tetragonal NbO5As (P4/n) | r2SCAN | volumetric mass density 4.67 g/cc | E_hull (compound itself excluded from the hull) -49 meV/atom | atomisation energy per atom 5.47 eV per atom
hexagonal Co2La2Br (P-6m2) | r2SCAN | plasma frequency anisotropy ωp,mid/ωp,max along the principal axes 1 | solar absorptivity of a planar surface 54 % | visible light transmission (VLT) at 200 nm film thickness 0.00 % | plasmonic quality factor −ε1/ε2 at 555 nm 0.00 | reflectivity at 555 nm 48 % | 555 nm reflectivity contrast between light polarizations 21 points